Simulation summary

Crystal	Space group	Case	Method	Remark	Result
ternary skutterudite Rh2Ge3Se3	R-3	Cl on Se's site, site 18f at 0.02 0.19 0.33, in the growth that favours it most	r2SCAN with HSE06 band edges	-	defect formation energy of the +1 charge state for EF at the valence band edge 0.74 eV; defect formation energy of the 0 charge state for EF at the valence band edge 1.67 eV
tetragonal MgP2	P43212	V_Mg, defect formation energy minimized over growth conditions	r2SCAN with HSE06 band edges	further charges may be stable	defect formation energy of the 0 charge state for EF at the valence band edge 2.66 eV; defect formation energy of the -1 charge state for EF at the valence band edge 3.49 eV; defect formation energy of the -2 charge state for EF at the valence band edge 4.80 eV
orthorhombic NaCdAs	Pnma	Na_Cd, defect formation energy minimized over growth conditions	r2SCAN with HSE06 band edges	-	defect formation energy of the 0 charge state for EF at the valence band edge 0.22 eV; defect formation energy of the -1 charge state for EF at the valence band edge 0.24 eV
cubic ordered GaAs0.875P0.125	F-43m	P_i, defect formation energy minimized over growth conditions	r2SCAN with HSE06 band edges	-	defect formation energy of the +1 charge state for EF at the valence band edge 3.21 eV; defect formation energy of the 0 charge state for EF at the valence band edge 3.29 eV; defect formation energy of the -1 charge state for EF at the valence band edge 4.17 eV